[r2SCAN molecular dynamics] bare amorphous Al2O3, one impact of a neutral 35 eV Ar atom, normal incidence, aimed 0.1 Å from the highest atom (O), path passing 0.10 Å from O at the top and 1.49 Å from Al 0.5 Å below the top, slab at 0 K, depth below the host's highest atom (negative above) (remark: the total energy wasn't well conserved; one trajectory, not a mean; a learned potential made the glass): slab kinetic energy at 363.8 fs = 8.88 eV
[r2SCAN molecular dynamics] reconstructed β-Si3N4(0001) surface, free of adsorbates, one impact of a neutral 25 eV Cl atom, along the normal, targeting a point 0.1 Å from the highest Si, on a line 0.10 Å from Si 0.6 Å below the top and 1.66 Å from N at the top, slab at 0 K, depths under the host's highest atom (negative = above) (remark: one trajectory, not a mean): slab kinetic energy at 0.8 fs = 0.00 eV, slab kinetic energy at 6.1 fs = 0.01 eV, slab kinetic energy at 11.5 fs = 0.06 eV, slab kinetic energy at 16.8 fs = 0.23 eV, slab kinetic energy at 22.3 fs = 4.73 eV, slab kinetic energy at 29.6 fs = 15.76 eV